Simulation summary

FeNiRh [No. 107] by r2SCAN → d_NN(Fe–Ni) 2.44 Å, d_NN(Fe–Rh) 2.53 Å